formula & space group & theory & remark & result \\
\hline
CuAg$_{3}$Si$_{2}$Se$_{6}$ & P1 & PET-OMat-S (machine-learned potential) & - & polycrystalline shear modulus in the Voigt-Reuss-Hill approximation 16.60 GPa; Young's modulus (Voigt–Reuss–Hill average) 44.79 GPa; highest Γ-point phonon frequency of the simulation cell 430.1 1/cm; ΔE$_{mix}$ vs. Cmc21 Cu$_{2}$SiSe$_{3}$ and Cmc21 Ag$_{2}$SiSe$_{3}$ 6.418 meV per atom; Voigt-Reuss-Hill Poisson ratio ν$_{VRH}$ 0.349; longitudinal wave speed c$_{L}$ in a polycrystal 3.710 km s⁻¹ \\
InGa$_{2}$AlSb$_{4}$ & I$\bar{4}$ & DFT-PBEsol & - & polycrystalline shear modulus in the Voigt-Reuss-Hill approximation 27.53 GPa; Young's modulus (Voigt–Reuss–Hill average) 69.74 GPa; stiffness matrix element C11 75.73 GPa; stiffness matrix element C12 37.27 GPa; stiffness matrix element C13 37.07 GPa \\
BaPdGa & P4/nmm & MACE-MPA-0 (machine-learned potential) & - & polycrystalline shear modulus in the Voigt-Reuss-Hill approximation 13.28 GPa; Young's modulus (Voigt–Reuss–Hill average) 31.88 GPa; stiffness matrix element C11 59.35 GPa; stiffness matrix element C12 9.19 GPa; stiffness matrix element C13 9.60 GPa; stiffness matrix element C33 15.36 GPa \\
RbB$_{2}$NbO$_{6}$ & R$\bar{3}$ & MACE-MPA-0 (machine-learned potential) & doubtful & polycrystalline shear modulus in the Voigt-Reuss-Hill approximation 34.61 GPa; Young's modulus (Voigt–Reuss–Hill average) 86.56 GPa; stiffness matrix element C11 235.3 GPa; stiffness matrix element C12 76.73 GPa; stiffness matrix element C13 16.09 GPa; stiffness matrix element C33 37.91 GPa \\
Pt$_{8}$AgAu & P2/m & SevenNet-l3i5 (machine-learned potential) & - & polycrystalline shear modulus in the Voigt-Reuss-Hill approximation 50.18 GPa; Young's modulus (Voigt–Reuss–Hill average) 139.5 GPa; Voigt-Reuss-Hill Poisson ratio ν$_{VRH}$ 0.390; longitudinal wave speed c$_{L}$ in a polycrystal 3.800 km s⁻¹; shear sound speed (polycrystalline) 1.614 km s⁻¹; θ$_{D}$ from elastic constants 215.2 K \\
ZrAlC$_{2}$ & P4/mmm & PET-OMAD-S (machine-learned potential) & - & polycrystalline shear modulus in the Voigt-Reuss-Hill approximation 105.1 GPa; Young's modulus (Voigt–Reuss–Hill average) 267.2 GPa; stiffness matrix element C11 384.9 GPa; stiffness matrix element C12 117.0 GPa; stiffness matrix element C13 103.4 GPa; stiffness matrix element C33 341.8 GPa \\
In5P4As & I-4m2 & GFN1-xTB (tight binding) & - & polycrystalline shear modulus in the Voigt-Reuss-Hill approximation 22.38 GPa; Young's modulus (Voigt–Reuss–Hill average) 60.18 GPa; stiffness matrix element C11 100.1 GPa; stiffness matrix element C12 39.63 GPa; stiffness matrix element C13 53.97 GPa; stiffness matrix element C33 85.44 GPa \\
Al$_{2}$InGaAsSb$_{3}$ & Amm2 & DFT (LDA) & - & polycrystalline shear modulus in the Voigt-Reuss-Hill approximation 29.49 GPa; Young's modulus (Voigt–Reuss–Hill average) 75.05 GPa; Voigt-Reuss-Hill Poisson ratio ν$_{VRH}$ 0.273; Vickers hardness H$_{V}$ from an empirical formula 4.453 GPa; longitudinal wave speed c$_{L}$ in a polycrystal 4.333 km s⁻¹; shear sound speed (polycrystalline) 2.423 km s⁻¹ \\
Na$_{2}$CsNbO$_{4}$ & I$\bar{4}$2m & GAM & - & polycrystalline shear modulus in the Voigt-Reuss-Hill approximation 18.17 GPa; Young's modulus (Voigt–Reuss–Hill average) 46.80 GPa; stiffness matrix element C11 73.48 GPa; stiffness matrix element C12 28.10 GPa; stiffness matrix element C13 23.53 GPa \\
Na$_{2}$HgBr$_{3}$Cl & Amm2 & PET-OMAD-S+D3(BJ) (machine-learned potential) & - & polycrystalline shear modulus in the Voigt-Reuss-Hill approximation 9.82 GPa; Young's modulus (Voigt–Reuss–Hill average) 25.08 GPa; highest Γ-point phonon frequency of the simulation cell 228.5 1/cm; ΔE$_{mix}$ vs. Cmmm Na$_{2}$HgBr$_{4}$ and Cmmm Na$_{2}$HgCl$_{4}$ 6.705 meV per atom; Voigt-Reuss-Hill Poisson ratio ν$_{VRH}$ 0.277; longitudinal wave speed c$_{L}$ in a polycrystal 2.601 km s⁻¹ \\
HfTi$_{2}$N$_{2}$ & Immm & PET-OMat-S (machine-learned potential) & - & polycrystalline shear modulus in the Voigt-Reuss-Hill approximation 111.7 GPa; Young's modulus (Voigt–Reuss–Hill average) 281.4 GPa; Voigt-Reuss-Hill Poisson ratio ν$_{VRH}$ 0.259; longitudinal wave speed c$_{L}$ in a polycrystal 6.532 km s⁻¹; shear sound speed (polycrystalline) 3.724 km s⁻¹; θ$_{D}$ from elastic constants 531.5 K \\
HfTi5C3 & P31m & PET-OMAD-S (machine-learned potential) & - & polycrystalline shear modulus in the Voigt-Reuss-Hill approximation 80.94 GPa; Young's modulus (Voigt–Reuss–Hill average) 203.0 GPa; stiffness matrix element C11 319.4 GPa; stiffness matrix element C12 66.39 GPa; stiffness matrix element C13 46.59 GPa; stiffness matrix element C33 284.8 GPa \\
BaPdTe & P$\bar{6}$m2 & PET-MAD-S 1.6 (machine-learned potential) & - & polycrystalline shear modulus in the Voigt-Reuss-Hill approximation 26.96 GPa; Young's modulus (Voigt–Reuss–Hill average) 70.06 GPa; stiffness matrix element C11 110.8 GPa; stiffness matrix element C12 55.69 GPa; stiffness matrix element C13 30.79 GPa; stiffness matrix element C33 81.21 GPa \\
Ru$_{4}$CoAl$_{5}$ & P4/mmm & PET-OMat-S (machine-learned potential) & - & polycrystalline shear modulus in the Voigt-Reuss-Hill approximation 97.64 GPa; Young's modulus (Voigt–Reuss–Hill average) 249.9 GPa; stiffness matrix element C11 278.3 GPa; stiffness matrix element C12 138.8 GPa; stiffness matrix element C13 143.7 GPa; stiffness matrix element C33 291.2 GPa \\
TiHf3S5Se3 & P3m1 & r2SCAN+rVV10 & - & polycrystalline shear modulus in the Voigt-Reuss-Hill approximation 22.60 GPa; Young's modulus (Voigt–Reuss–Hill average) 56.24 GPa; stiffness matrix element C11 137.0 GPa; stiffness matrix element C12 28.54 GPa; stiffness matrix element C13 9.07 GPa \\
KNaSr$_{2}$Br$_{6}$ & R3 & MACE-MPA-0+D3(BJ) (machine-learned potential) & - & polycrystalline shear modulus in the Voigt-Reuss-Hill approximation 6.68 GPa; Young's modulus (Voigt–Reuss–Hill average) 17.96 GPa; stiffness matrix element C11 29.08 GPa; stiffness matrix element C12 16.60 GPa; stiffness matrix element C13 14.88 GPa; stiffness matrix element C33 24.17 GPa \\
Pb2CdSe2Te & P3m1 & DFT-PBEsol & - & polycrystalline shear modulus in the Voigt-Reuss-Hill approximation 21.48 GPa; Young's modulus (Voigt–Reuss–Hill average) 57.02 GPa; stiffness matrix element C11 82.70 GPa; stiffness matrix element C12 40.40 GPa; stiffness matrix element C13 43.90 GPa \\
SnCdSeTe & P4mm & SevenNet-l3i5 (machine-learned potential) & - & polycrystalline shear modulus in the Voigt-Reuss-Hill approximation 13.67 GPa; Young's modulus (Voigt–Reuss–Hill average) 35.42 GPa; Voigt-Reuss-Hill Poisson ratio ν$_{VRH}$ 0.295; longitudinal wave speed c$_{L}$ in a polycrystal 2.736 km s⁻¹; shear sound speed (polycrystalline) 1.474 km s⁻¹; θ$_{D}$ from elastic constants 159.7 K \\
Hf2ZnGa & P4/mmm & PET-MAD-S 1.6 (machine-learned potential) & - & polycrystalline shear modulus in the Voigt-Reuss-Hill approximation 53.88 GPa; Young's modulus (Voigt–Reuss–Hill average) 138.7 GPa; stiffness matrix element C11 167.2 GPa; stiffness matrix element C12 69.20 GPa; stiffness matrix element C13 88.01 GPa; stiffness matrix element C33 152.6 GPa \\
Fe$_{2}$SnGe & P4/mmm & PET-OMat-S (machine-learned potential) & - & polycrystalline shear modulus in the Voigt-Reuss-Hill approximation 46.83 GPa; Young's modulus (Voigt–Reuss–Hill average) 126.6 GPa; stiffness matrix element C11 200.4 GPa; stiffness matrix element C12 127.1 GPa; stiffness matrix element C13 96.17 GPa; stiffness matrix element C33 236.7 GPa \\
Ca2Al3 & Immm & MACE-MPA-0 (machine-learned potential) & - & polycrystalline shear modulus in the Voigt-Reuss-Hill approximation 30.16 GPa; Young's modulus (Voigt–Reuss–Hill average) 74.26 GPa; Voigt-Reuss-Hill Poisson ratio ν$_{VRH}$ 0.231; longitudinal wave speed c$_{L}$ in a polycrystal 6.286 km s⁻¹; shear sound speed (polycrystalline) 3.717 km s⁻¹; θ$_{D}$ from elastic constants 422.0 K \\
KHg$_{2}$BSe$_{2}$S$_{2}$ & Pmn2$_{1}$ & DFT-r2SCAN & - & polycrystalline shear modulus in the Voigt-Reuss-Hill approximation 11.44 GPa; Young's modulus (Voigt–Reuss–Hill average) 31.42 GPa; Voigt-Reuss-Hill Poisson ratio ν$_{VRH}$ 0.373; longitudinal wave speed c$_{L}$ in a polycrystal 3.116 km s⁻¹; shear sound speed (polycrystalline) 1.400 km s⁻¹; θ$_{D}$ from elastic constants 163.1 K \\
CaInPd$_{2}$ & P4/mmm & PET-OMAD-S (machine-learned potential) & - & polycrystalline shear modulus in the Voigt-Reuss-Hill approximation 25.51 GPa; Young's modulus (Voigt–Reuss–Hill average) 70.04 GPa; highest Γ-point phonon frequency of the simulation cell 248.2 1/cm; ΔE$_{mix}$ vs. Pm$\bar{3}$m CaPd and Pm$\bar{3}$m InPd -66.54 meV per atom; Voigt-Reuss-Hill Poisson ratio ν$_{VRH}$ 0.373; longitudinal wave speed c$_{L}$ in a polycrystal 3.895 km s⁻¹ \\
ordered Cd0.25Hg0.75S0.25Se0.25Te0.5 & Cm & PET-MAD-S 1.6 (machine-learned potential) & - & polycrystalline shear modulus in the Voigt-Reuss-Hill approximation 12.63 GPa; Young's modulus (Voigt–Reuss–Hill average) 34.59 GPa; Voigt-Reuss-Hill Poisson ratio ν$_{VRH}$ 0.369; longitudinal wave speed c$_{L}$ in a polycrystal 2.922 km s⁻¹; shear sound speed (polycrystalline) 1.331 km s⁻¹; θ$_{D}$ from elastic constants 141.5 K \\